Calculated properties

compound, case, functional, remark, energy of the crystal that it was cut from relative to the bulk monoclinic (P21/c) phase [meV per cation]
isolated slab with 5 metal-atom layers built from bulk non-polar Pbcn ZrO2 in the (111) orientation, "orientation given for a 5.0 × 5.6 × 5.2 Å bulk cell, each surface carrying 1 adsorbed HF per 48 Å²", LDA on r²SCAN+rVV10 geometries, not checked against measurements, 198.1